At the ωB97M-V//ωB97X-D3(BJ) level, the gas-phase dissociative ionization e⁻ + WO2(OtBu)2 → WO2(OtBu)⁺ + OtBu + 2 e⁻ (remark: not checked against measurements) shows a thermochemical threshold energy at 0 K of 13.35 eV. At the r2SCAN+rVV10//rev-vdW-DF2 level, solid Cr(C13H19)2 (C13H19 has SMILES C=C(C)[CH-]C1=CCC2CC1C2(C)C) (molecular crystal, P212121, Z = 8 (primitive cell)) (remark: the same calculation in rev-vdW-DF2 missed its lab check on differences between like compounds) shows a static sublimation energy (no vibrations) of 137.4 kJ/mol and a sublimation enthalpy at 298 K (estimated as the static energy minus 2RT) of 132.4 kJ/mol.